Relaxed structures from a DFT study of Al on Ir's site paired with one Ir vacancy in Al3Ir (P63/mmc)

They can include metastable forms and reference structures, such as a clean host or a free molecule. Learned potentials proposed many of the starting structures, and made any amorphous part.

A periodic cell (Al145Ir46), relaxed in r2SCAN:
191
Lattice="12.8153 -7.3989 0 0 14.7978 0 0 0 15.4911" pbc="T T T"
Al 2.19 1.208 0.522
Al 10.632 8.607 0.523
Al 4.311 -2.482 0.602
Al 8.638 -2.529 0.625
Al 6.449 1.216 0.607
Al 4.185 4.87 0.625
Al 8.513 4.917 0.603
Al 6.374 8.614 0.607
Al 0.004 12.453 0.601
Al 10.782 1.192 0.657
Al 0.004 5.178 0.67
Al 2.042 8.591 0.657
Ir 8.598 -4.947 1.923
Al 10.965 -3.857 1.939
Al 6.454 -3.712 1.931
Ir 10.685 -1.28 1.903
Ir 2.123 -1.175 1.904
Ir 6.424 -1.24 1.931
Al 4.303 -0.015 1.892
Al 8.581 -0.017 1.938
Al 0.004 0.36 1.928
Ir 4.226 2.452 1.923
Ir 8.535 2.48 1.943
Al 1.858 3.542 1.937
Al 6.369 3.687 1.93
Al 10.688 3.747 1.911
Ir 2.138 6.119 1.902
Ir 6.399 6.159 1.93
Ir 10.7 6.224 1.904
Al 4.242 7.382 1.938
Al 8.521 7.384 1.894
Ir 0.004 9.912 1.915
Ir 4.288 9.878 1.943
Al 2.135 11.146 1.91
Al 0.004 7.431 2.382
Al 4.308 -2.467 3.235
Al 8.626 -2.524 3.218
Al 6.432 1.2 3.239
Al 4.197 4.875 3.218
Al 8.515 4.932 3.235
Al 6.391 8.598 3.239
Al 0.004 12.503 3.186
Al 2.253 1.171 3.264
Al 10.654 1.326 3.285
Al 10.571 8.57 3.266
Al 2.169 8.726 3.286
Al 0.004 5.005 3.384
Al 0.005 2.378 3.898
Al 10.608 -1.167 4.449
Al 2.216 6.233 4.449
Al 0.003 10.068 4.431
Al 6.462 -1.266 4.476
Al 4.337 2.444 4.483
Al 8.513 2.487 4.505
Al 6.361 6.133 4.476
Al 10.647 6.132 4.475
Al 8.486 9.843 4.483
Al 4.31 9.886 4.505
Al 2.176 13.531 4.475
Al 0.004 7.528 5.225
Al 10.73 -3.721 5.526
Al 2.093 3.679 5.528
Al 0.004 0.047 5.649
Ir 4.291 -2.467 5.793
Ir 8.582 -2.47 5.796
Al 4.284 -0.005 5.793
Al 8.528 0.004 5.826
Ir 2.164 1.218 5.828
Ir 6.406 1.238 5.795
Ir 10.65 1.24 5.838
Al 10.682 3.706 5.844
Ir 4.242 4.929 5.795
Ir 8.532 4.931 5.793
Al 4.296 7.403 5.827
Al 8.539 7.394 5.792
Ir 2.173 8.639 5.839
Ir 6.417 8.637 5.795
Ir 10.659 8.616 5.83
Al 2.141 11.105 5.843
Ir 0.004 12.373 5.762
Al 6.433 -3.693 5.852
Al 6.39 3.706 5.852
Al 0.003 5.036 5.968
Al 0.003 2.468 6.987
Al 8.619 -4.906 7.104
Al 2.1 -1.197 7.105
Al 6.394 -1.213 7.125
Al 4.204 2.493 7.104
Al 8.542 2.462 7.135
Al 6.429 6.186 7.124
Al 10.723 6.202 7.106
Al 0.004 9.732 7.079
Al 4.28 9.861 7.135
Al 10.674 -1.214 7.152
Al 2.148 6.185 7.152
Al 0.004 12.275 8.323
Al 10.708 -6.152 8.353
Al 8.521 -2.459 8.358
Al 2.115 1.247 8.352
Al 10.675 1.246 8.386
Al 6.381 1.262 8.352
Al 4.302 4.94 8.358
Al 8.567 4.94 8.354
Al 2.148 8.645 8.386
Al 6.442 8.661 8.352
Al 4.256 12.339 8.354
Al 0.004 4.95 8.479
Al 0.004 -0.003 9.646
Ir 8.555 -4.917 9.659
Al 6.407 -3.692 9.689
Al 10.679 -3.689 9.658
Ir 6.399 -1.227 9.676
Ir 10.683 -1.224 9.729
Al 4.262 0.01 9.67
Al 8.536 0.002 9.67
Ir 0.004 2.481 9.661
Ir 4.268 2.482 9.659
Ir 8.547 2.468 9.681
Al 2.144 3.71 9.657
Al 6.416 3.707 9.689
Al 10.685 3.697 9.688
Ir 2.14 6.175 9.729
Ir 6.424 6.172 9.676
Ir 10.691 6.165 9.654
Al 0.004 7.403 9.724
Al 4.287 7.401 9.671
Al 8.561 7.409 9.672
Ir 0.004 9.855 9.665
Ir 4.276 9.867 9.681
Al 2.138 11.096 9.688
Ir 2.132 13.564 9.653
Al 10.718 -6.147 10.964
Al 4.265 -2.46 10.995
Al 8.557 -2.463 11.001
Al 6.403 1.229 10.995
Al 10.661 1.22 11.021
Al 2.105 1.252 10.963
Al 4.266 4.935 11.001
Al 8.558 4.939 10.995
Al 2.162 8.619 11.021
Al 6.42 8.628 10.996
Al 0.004 12.332 10.978
Al 0.004 4.873 11.063
Al 8.587 -4.941 12.216
Al 6.424 -1.256 12.231
Al 2.111 -1.2 12.21
Al 4.236 2.458 12.216
Al 8.531 2.471 12.238
Al 6.398 6.143 12.231
Al 10.713 6.199 12.21
Al 0.004 9.852 12.229
Al 4.292 9.87 12.238
Al 10.701 -1.272 12.262
Al 2.122 6.127 12.262
Al 0.004 2.432 12.396
Al 4.322 -0.038 13.52
Al 8.569 -0.016 13.527
Ir 2.216 1.173 13.461
Al 6.398 3.674 13.545
Al 10.686 3.71 13.511
Ir 8.525 4.902 13.547
Al 4.254 7.383 13.527
Al 8.501 7.361 13.518
Ir 10.607 8.572 13.462
Al 2.137 11.109 13.51
Al 6.425 11.073 13.545
Ir 4.298 12.301 13.547
Ir 0.004 12.368 13.539
Ir 8.583 -2.497 13.558
Ir 6.441 1.207 13.551
Ir 10.695 1.24 13.573
Ir 0.004 4.95 13.582
Ir 4.24 4.902 13.558
Al 0.004 7.408 13.595
Ir 2.128 8.639 13.573
Ir 6.382 8.606 13.551
Al 10.725 -3.764 13.683
Al 0.004 0.064 13.686
Al 2.098 3.634 13.685
Al 2.188 -1.251 14.832
Al 4.319 2.423 14.847
Al 10.635 6.148 14.832
Al 8.504 9.822 14.847
Al 6.469 -1.272 14.874
Al 10.666 -1.224 14.864
Al 8.6 2.442 14.876
Al 6.354 6.127 14.873
Al 2.157 6.175 14.864
Al 4.223 9.841 14.876
Al 0.004 9.939 14.873
Al 0.003 2.607 15.483

A periodic cell (Al145Ir46), relaxed in r2SCAN:
191
Lattice="12.8153 -7.3989 0 0 14.7978 0 0 0 15.4911" pbc="T T T"
Al 8.607 -2.504 0.625
Al 4.27 -2.358 0.632
Al 6.312 1.18 0.632
Al 10.7 1.217 0.593
Al 4.207 4.882 0.625
Al 8.535 4.951 0.591
Al 2.114 8.629 0.592
Al 6.431 8.622 0.593
Al 0.011 12.413 0.625
Al 2.224 1.182 0.704
Al 0.003 4.956 0.651
Al 10.66 8.616 0.651
Al 6.403 -3.697 1.885
Ir 6.418 -1.24 1.921
Ir 10.672 -1.194 1.886
Al 8.538 0.002 1.885
Al 0.008 2.461 1.933
Ir 4.298 2.477 1.86
Ir 8.554 2.468 1.929
Al 6.408 3.693 1.91
Al 10.681 3.694 1.866
Ir 10.658 6.142 1.89
Ir 2.145 6.195 1.89
Ir 6.414 6.167 1.928
Al 4.276 7.399 1.866
Ir 0.002 9.858 1.928
Ir 4.274 9.854 1.929
Ir 8.506 9.851 1.886
Al 2.141 11.101 1.911
Ir 2.139 13.537 1.86
Al 0.003 7.388 1.982
Al 8.553 7.4 1.982
Al 10.636 -3.675 2.275
Al 2.187 3.721 2.324
Al 0.005 14.742 2.325
Al 4.25 0.012 2.362
Al 10.669 1.255 3.224
Al 8.528 4.901 3.222
Al 6.383 8.628 3.224
Al 2.155 8.661 3.222
Al 8.538 -2.464 3.254
Al 6.466 1.236 3.265
Al 12.769 4.85 3.259
Al 4.319 5.012 3.259
Al 4.298 12.278 3.265
Al 10.755 -6.094 3.37
Al 12.792 -2.569 3.37
Al 2.083 1.262 3.405
Al 4.335 2.524 4.406
Al 2.117 13.48 4.406
Al 6.488 -1.28 4.466
Al 10.691 -1.179 4.465
Al 8.563 2.467 4.497
Al 2.083 6.245 4.455
Al 6.434 6.178 4.487
Al 10.584 6.171 4.455
Al 0.002 9.835 4.487
Al 4.28 9.847 4.497
Al 8.501 9.827 4.466
Al 12.767 -7.255 5.188
Al 10.829 -3.787 5.175
Al 1.986 3.668 5.188
Al 4.318 -0.027 5.292
Ir 8.573 -2.485 5.782
Ir 6.441 1.231 5.819
Ir 10.677 1.3 5.78
Al 6.406 3.695 5.791
Al 10.696 3.757 5.8
Ir 4.237 4.881 5.799
Ir 8.52 4.928 5.778
Al 4.23 7.355 5.8
Ir 6.347 8.599 5.78
Ir 2.127 8.653 5.778
Al 2.138 11.1 5.791
Ir 4.289 12.303 5.819
Ir 0.026 12.386 5.799
Ir 12.813 -2.368 5.86
Al 8.573 -0.011 5.851
Al 12.796 0.043 5.872
Al 8.496 7.393 5.871
Ir 10.593 8.584 5.86
Al 6.431 11.077 5.851
Al 2.165 1.215 5.961
Al 12.717 -4.877 6.852
Al 8.71 -4.844 7.088
Al 10.685 -1.423 7.087
Al 6.31 -1.177 7.08
Al 4.285 2.462 7.101
Al 8.562 2.487 7.118
Al 12.812 2.5 7.119
Al 2.125 6.016 7.079
Al 6.377 6.151 7.119
Al 10.802 6.248 7.079
Al 4.262 9.838 7.118
Al 2.145 13.554 7.102
Al 8.484 -2.433 8.328
Al 10.682 1.162 8.318
Al 4.272 4.914 8.347
Al 8.591 4.969 8.32
Al 2.127 8.571 8.32
Al 6.47 8.665 8.318
Al 0.015 12.34 8.348
Al 10.726 -6.158 8.359
Al 6.436 1.243 8.353
Al 0.016 4.888 8.358
Al 4.277 12.301 8.353
Al 2.11 1.246 8.458
Al 10.68 -3.7 9.628
Al 4.285 -0.008 9.649
Ir 0.009 2.46 9.636
Al 10.686 3.686 9.638
Al 4.286 7.398 9.638
Al 2.139 11.089 9.65
Ir 8.555 -4.931 9.671
Ir 2.145 -1.229 9.696
Ir 6.408 -1.234 9.659
Ir 10.683 -1.245 9.67
Al 8.55 -0.004 9.686
Ir 4.272 2.455 9.696
Ir 8.547 2.462 9.672
Al 2.143 3.696 9.673
Al 6.417 3.7 9.65
Ir 2.15 6.149 9.67
Ir 6.42 6.164 9.666
Ir 10.7 6.161 9.67
Al 0.006 7.385 9.668
Al 8.558 7.399 9.667
Ir 0.007 9.854 9.666
Ir 4.277 9.863 9.672
Al 6.413 11.093 9.686
Al 0.005 14.792 9.675
Al 8.559 -2.476 10.978
Al 12.807 -2.459 10.981
Al 2.161 1.218 11.042
Al 6.416 1.234 10.987
Al 10.685 1.245 10.967
Al 4.287 4.944 10.985
Al 8.55 4.92 10.967
Al 12.813 4.912 10.986
Al 2.15 8.632 10.967
Al 6.4 8.62 10.967
Al 10.668 8.634 10.982
Al 4.274 12.322 10.987
Al 12.808 -4.929 12.198
Al 6.411 -1.236 12.221
Al 10.677 -1.22 12.218
Al 4.293 2.476 12.233
Al 8.553 2.466 12.228
Al 2.139 6.169 12.218
Al 6.423 6.168 12.224
Al 10.678 6.16 12.218
Al 0.005 9.849 12.224
Al 4.276 9.856 12.228
Al 8.53 9.86 12.219
Al 2.138 13.541 12.233
Ir 10.687 -6.161 13.535
Al 10.675 -3.698 13.541
Ir 4.271 -2.461 13.543
Ir 8.547 -2.469 13.54
Al 8.544 0.001 13.529
Ir 6.402 1.23 13.543
Ir 10.684 1.23 13.527
Al 6.409 3.699 13.539
Al 10.675 3.695 13.535
Ir 0 4.923 13.535
Ir 4.263 4.928 13.54
Ir 8.539 4.929 13.527
Al 4.272 7.404 13.536
Ir 2.136 8.637 13.527
Ir 6.412 8.629 13.527
Al 2.137 11.097 13.539
Al 6.407 11.096 13.53
Ir -0.001 12.34 13.541
Al 4.277 -0.004 13.562
Ir 2.137 1.232 13.574
Al 2.136 3.699 13.557
Al 0.004 7.398 13.552
Al 8.545 7.395 13.551
Al -0.001 14.797 13.557
Al 2.136 -1.229 14.847
Al 10.684 -1.231 14.846
Al 0.009 2.461 14.837
Al 4.268 2.463 14.846
Al 2.137 6.175 14.85
Al 10.672 6.159 14.849
Al 8.544 9.859 14.846
Al 6.45 -1.258 14.869
Al 8.516 2.443 14.876
Al 12.807 2.507 14.868
Al 6.368 6.152 14.867
Al 4.277 9.899 14.876

A periodic cell (Al145Ir46), relaxed in r2SCAN:
191
Lattice="12.8153 -7.3989 0 0 14.7978 0 0 0 15.4911" pbc="T T T"
Al 12.769 -2.416 0.538
Al 8.664 -2.566 0.592
Al 2.284 1.106 0.64
Al 10.667 1.28 0.591
Al 4.102 4.868 0.614
Al 8.516 4.946 0.608
Al 12.773 5.099 0.61
Al 6.399 8.607 0.601
Al 10.564 8.577 0.589
Al 2.123 8.652 0.602
Al 4.279 -2.35 0.655
Al 6.288 1.159 0.652
Ir 8.58 -4.937 1.857
Ir 10.716 -1.336 1.885
Ir 6.421 -1.247 1.924
Al 8.587 -0.061 1.866
Al 12.79 0.021 1.898
Ir 8.531 2.446 1.94
Ir 4.148 2.522 1.887
Ir 12.79 2.459 1.925
Al 1.672 3.425 1.867
Al 6.34 3.664 1.911
Al 10.667 3.739 1.938
Ir 2.07 6.133 1.873
Ir 6.408 6.167 1.941
Ir 10.68 6.207 1.866
Al 4.216 7.358 1.927
Ir 4.241 9.86 1.939
Al 6.424 11.084 1.919
Al 2.1 11.155 1.889
Ir 2.026 13.623 1.935
Al 12.749 -6.883 2.01
Al 8.526 7.398 2
Al 11.08 -4.004 2.057
Al 4.269 0.02 2.396
Al 8.659 -2.56 3.166
Al 10.663 1.234 3.227
Al 4.237 4.901 3.204
Al 8.455 4.859 3.226
Al 12.779 5.025 3.182
Al 6.3 8.605 3.222
Al 2.109 8.709 3.216
Al 6.546 1.145 3.262
Al 0.003 5.081 3.26
Al 4.263 12.316 3.279
Al 2.118 1.152 3.394
Al 10.548 8.522 3.581
Ir 12.687 -4.891 3.935
Al 4.441 2.386 4.406
Al 10.597 6.009 4.418
Al 2.193 6.297 4.442
Al 8.367 9.855 4.397
Al 6.508 -1.317 4.455
Al 10.625 -1.246 4.454
Al 8.544 2.434 4.508
Al 12.797 2.509 4.47
Al 2.107 3.59 4.528
Al 6.44 6.186 4.492
Al 4.231 9.877 4.502
Al 2.037 13.491 4.48
Al 4.211 -0.032 5.325
Al 12.554 -7.156 5.614
Al 10.698 -4.345 5.647
Ir 8.692 -2.595 5.738
Al 12.795 -0.121 5.743
Al 6.414 -3.675 5.82
Al 12.801 -2.74 5.812
Ir 6.452 1.208 5.823
Ir 10.677 1.199 5.779
Al 6.352 3.728 5.819
Al 10.664 3.657 5.801
Ir 4.117 4.898 5.757
Ir 8.516 4.934 5.788
Ir 12.757 5.019 5.757
Al 4.296 7.39 5.816
Al 8.854 7.565 5.798
Ir 6.432 8.624 5.788
Ir 2.106 8.652 5.789
Ir 4.251 12.284 5.817
Al 8.557 -0.095 5.862
Ir 2.086 1.338 5.935
Al 2.071 11.13 5.874
Al 2.206 3.678 7.039
Al 10.722 -1.409 7.101
Al 2.058 -1.064 7.072
Al 6.19 -1.15 7.1
Al 4.378 2.229 7.098
Al 8.528 2.442 7.113
Al 12.766 2.378 7.103
Al 10.702 6.043 7.109
Al 6.518 6.232 7.101
Al 4.276 9.879 7.115
Al 8.448 9.914 7.115
Al 2.18 6.323 7.175
Al 12.732 -5.083 7.288
Al 10.512 8.503 7.92
Al 8.475 -2.421 8.303
Al 10.633 1.142 8.333
Al 4.327 4.882 8.309
Al 0.04 12.291 8.323
Al 6.467 1.216 8.41
Al 0.146 4.876 8.388
Al 8.552 4.902 8.356
Al 6.391 8.644 8.359
Al 2.139 8.712 8.386
Al 4.154 12.332 8.355
Al 2.161 1.297 8.451
Al 12.761 -7.354 9.521
Al 10.707 -3.761 9.499
Al 6.392 -3.69 9.627
Ir 10.654 -1.279 9.646
Al 12.786 -0.026 9.634
Al 2.211 3.726 9.636
Al 10.687 3.677 9.624
Al 4.282 7.406 9.63
Al 8.565 7.41 9.636
Ir 6.387 -1.235 9.655
Al 4.248 -0.017 9.685
Al 8.537 -0.027 9.726
Ir 4.376 2.416 9.708
Ir 8.561 2.442 9.665
Ir 12.806 2.439 9.652
Al 6.441 3.708 9.69
Ir 10.666 6.129 9.669
Ir 6.436 6.182 9.656
Ir 2.132 6.261 9.733
Ir 4.258 9.888 9.665
Ir 8.523 9.871 9.663
Ir 2.091 13.57 9.654
Al 2.107 11.103 9.754
Ir 0.052 2.485 9.86
Al 10.738 -6.131 10.859
Al 4.281 -2.473 10.996
Al 8.57 -2.524 10.952
Al 12.806 -2.539 10.986
Al 6.378 1.242 11.025
Al 10.681 1.236 10.977
Al 2.046 1.259 11.037
Al 4.262 4.945 10.973
Al 8.565 4.941 10.989
Al 12.774 4.994 10.967
Al 2.125 8.594 11.006
Al 6.414 8.646 10.987
Al 8.609 -4.96 12.196
Al 10.684 -1.274 12.198
Al 2.119 -1.207 12.219
Al 6.425 -1.244 12.223
Al 4.212 2.463 12.231
Al 8.539 2.468 12.231
Al 12.808 2.513 12.212
Al 2.103 6.128 12.234
Al 6.383 6.158 12.223
Al 10.671 6.239 12.204
Al 4.251 9.854 12.231
Al 12.774 -4.933 12.402
Ir 8.569 -2.49 13.523
Ir 12.795 -2.374 13.494
Al 8.551 -0.009 13.522
Al 12.795 0.063 13.513
Ir 10.66 1.27 13.532
Al 6.367 3.679 13.517
Al 10.652 3.728 13.529
Ir 4.223 4.918 13.542
Ir 8.493 4.92 13.545
Ir 12.798 4.971 13.536
Al 4.229 7.397 13.541
Al 8.482 7.376 13.532
Ir 6.36 8.618 13.539
Ir 10.598 8.593 13.473
Al 2.129 11.127 13.527
Al 6.417 11.083 13.502
Al 12.791 -7.352 13.613
Al 10.72 -3.731 13.644
Ir 4.285 -2.469 13.56
Al 4.289 -0.018 13.576
Ir 2.166 1.201 13.552
Ir 6.412 1.209 13.578
Al 2.063 3.68 13.63
Ir 2.115 8.672 13.556
Al 10.675 -1.188 14.826
Al 4.257 2.459 14.849
Al 2.084 6.207 14.836
Al 10.619 6.17 14.821
Al 8.508 9.829 14.813
Al 6.476 -1.282 14.876
Al 8.472 2.449 14.875
Al 12.809 2.55 14.869
Al 6.321 6.115 14.881
Al 4.266 9.916 14.877
Al 2.13 13.549 14.855
Al 0.021 2.378 15.343

A periodic cell (Al145Ir46), relaxed in r2SCAN:
191
Lattice="12.8153 -7.3989 0 0 14.7978 0 0 0 15.4911" pbc="T T T"
Al 8.56 -2.532 0.638
Al 12.782 -2.43 0.592
Al 2.153 1.184 0.591
Al 6.592 1.155 0.594
Al 4.355 4.98 0.609
Al 12.768 4.976 0.638
Al 10.677 8.629 0.61
Al 2.163 8.828 0.594
Al 4.313 -2.301 0.657
Al 10.844 1.184 0.657
Al 8.466 4.846 0.657
Al 6.295 8.605 0.657
Ir 6.475 -1.205 1.945
Al 8.684 -0.049 1.947
Ir 8.572 2.424 1.937
Al 0.188 2.573 1.918
Al 6.188 3.49 1.949
Ir 10.658 6.139 1.941
Al 8.492 7.367 1.949
Ir 0.059 9.907 1.945
Ir 4.251 9.909 1.937
Ir 8.511 9.858 1.941
Al 2.165 11.242 1.947
Al 12.791 -7.353 1.967
Al 6.385 -3.684 1.964
Al 10.708 -3.747 1.969
Ir 10.816 -1.247 1.966
Ir 2.194 -1.11 1.966
Al 4.359 0.381 1.97
Al 10.683 3.67 1.964
Ir 6.372 6.143 1.96
Al 0.374 7.281 1.97
Al 3.982 7.311 1.95
Al 2.431 3.868 2.351
Al 8.449 4.84 3.246
Al 6.282 8.595 3.246
Al 8.575 -2.513 3.269
Al 4.292 -2.265 3.256
Al 10.866 1.147 3.256
Al 6.624 1.153 3.305
Al 12.793 4.981 3.268
Al 10.596 8.582 3.28
Al 2.176 8.857 3.305
Al 2.15 1.266 3.363
Al 0.038 4.926 3.363
Al 4.473 5.046 3.37
Al 4.455 2.463 4.019
Al 2.228 6.323 4.019
Al 12.7 -5.001 4.508
Al 6.482 -1.255 4.529
Al 10.694 -1.287 4.533
Al 2.099 -1.196 4.533
Al 8.685 2.403 4.504
Al 10.591 6.116 4.506
Al 8.459 9.811 4.506
Al 0.02 9.938 4.529
Al 4.289 10.016 4.504
Al 6.488 6.211 4.554
Al 2.167 3.715 5.445
Al 4.28 0.102 5.65
Al 0.094 7.352 5.649
Al 6.394 3.653 5.663
Al 4.226 7.409 5.665
Al 10.654 -3.749 5.805
Ir 8.548 -2.5 5.809
Ir 4.287 -2.385 5.803
Ir 6.503 1.19 5.844
Ir 10.759 1.203 5.803
Ir 8.534 4.892 5.807
Ir 12.79 4.951 5.809
Al 12.761 7.399 5.804
Ir 6.37 8.642 5.807
Ir 10.603 8.586 5.829
Ir 2.148 8.734 5.845
Al 6.395 -3.682 5.879
Ir 12.763 -2.524 5.894
Al 8.617 -0.034 5.864
Ir 2.062 1.214 5.894
Al 10.689 3.677 5.879
Ir 4.309 4.953 5.887
Al 8.495 7.369 5.898
Al 2.144 11.176 5.864
Al 4.227 2.5 6.964
Al 2.143 6.108 6.964
Al 6.377 -1.178 7.142
Al 0.074 2.507 7.115
Al 8.493 2.468 7.134
Al 10.677 6.167 7.145
Al 0.034 9.808 7.142
Al 4.249 9.819 7.134
Al 8.544 9.86 7.145
Al 10.782 -1.254 7.162
Al 2.17 -1.137 7.162
Al 6.304 6.103 7.171
Al 10.72 -6.144 8.358
Al 8.54 -2.452 8.368
Al 10.671 1.246 8.369
Al 2.163 1.338 8.407
Al 6.34 1.28 8.357
Al 0.106 4.901 8.408
Al 4.147 4.859 8.4
Al 8.536 4.927 8.374
Al 2.145 8.548 8.357
Al 6.4 8.625 8.374
Al 0.012 12.318 8.368
Al 4.28 12.316 8.369
Ir 12.746 -4.975 9.634
Ir 4.317 2.429 9.638
Ir 2.127 6.221 9.638
Ir 8.54 -4.929 9.701
Al 10.676 -3.676 9.696
Ir 6.405 -1.243 9.698
Ir 10.656 -1.212 9.715
Al 4.264 -0.018 9.688
Al 8.526 0.015 9.659
Al 12.798 0 9.687
Ir 8.54 2.48 9.695
Ir 12.807 2.466 9.698
Al 6.394 3.718 9.694
Al 10.679 3.701 9.715
Ir 6.429 6.176 9.717
Ir 10.682 6.159 9.701
Al 4.283 7.375 9.694
Al 8.552 7.402 9.655
Ir 4.284 9.853 9.695
Al 2.142 11.073 9.659
Al 6.41 11.094 9.715
Ir 2.144 13.531 9.715
Al 0.02 14.781 9.695
Al 2.121 3.689 9.993
Al 8.547 -2.434 11.022
Al 6.421 1.227 10.974
Al 10.655 1.223 11.025
Al 2.176 1.298 11.025
Al 0.078 4.932 11.025
Al 4.188 4.882 11.028
Al 8.529 4.958 11.023
Al 2.138 8.644 10.974
Al 6.424 8.604 11.023
Al 10.634 8.604 10.977
Al 0.032 12.316 11.022
Al 4.253 12.312 11.025
Al 12.725 -4.986 12.154
Al 6.363 -1.2 12.249
Al 0.008 9.808 12.249
Al 8.556 -4.913 12.253
Al 10.766 -1.263 12.261
Al 2.155 -1.145 12.261
Al 4.388 2.416 12.315
Al 8.491 2.495 12.254
Al 6.308 6.107 12.265
Al 10.704 6.164 12.253
Al 2.152 6.289 12.315
Al 4.272 9.802 12.254
Al 2.135 3.697 12.789
Al 6.403 -3.692 13.53
Ir 12.77 -2.493 13.505
Al 8.598 -0.021 13.503
Ir 2.091 1.204 13.505
Ir 6.483 1.199 13.536
Al 10.685 3.689 13.53
Ir 4.293 4.943 13.507
Al 8.499 7.372 13.492
Ir 2.146 8.712 13.536
Al 2.146 11.153 13.503
Ir 8.557 -2.488 13.584
Ir 4.284 -2.403 13.59
Ir 10.741 1.21 13.59
Ir 8.524 4.902 13.586
Ir 12.804 4.952 13.584
Ir 6.372 8.628 13.586
Ir 10.622 8.597 13.553
Al 10.666 -3.732 13.66
Al 4.281 0.069 13.746
Al 0.066 7.37 13.745
Al 12.782 7.401 13.659
Al 6.388 3.664 13.755
Al 4.233 7.396 13.756
Al 0.003 2.466 14.769
Al 6.487 -1.259 14.863
Al 10.66 -1.248 14.886
Al 8.669 2.405 14.879
Al 10.582 6.136 14.886
Al 6.443 6.184 14.884
Al 8.47 9.793 14.886
Al 0.019 9.944 14.863
Al 4.284 10.002 14.879
Al 2.115 13.553 14.886
Al 4.407 2.431 15.28
Al 2.173 6.298 15.28
Ir 2.152 3.707 15.354
